Simulation summary

V_{Mg} in ordered MgSn0.5Si0.5P2 [I-4] (direct coordinates 0 0.5 0.25, Wyckoff symbol 2c) was studied in r2SCAN with HSE06 band edges (remark: further charges may be stable), where its FWHM at 300 K of the luminescence from electron capture by a centre of charge -1 equals 0.25 eV.
Within DFT-r2SCAN, the Sn3Eu5H(101) surface [I4/mcm] (a half-occupied layer of Eu termination above a half-occupied layer of SnH, a half-occupied layer of Eu, Sn and Eu) is found to have a Δz of surface Eu (positive away from the slab center) of -0.07 angstrom.
the In2MgO4(001) surface [P4122] (a half-occupied layer of In termination above O, MgInO3, In, MgInO3, O, In and MgInO4) was studied in DFT-r2SCAN, where its theoretical surface bandgap Eg equals 1.33 eV.
Within DFT-r2SCAN, ZrGe2 [Cmcm] is found to have an E_f of -0.63 eV/atom.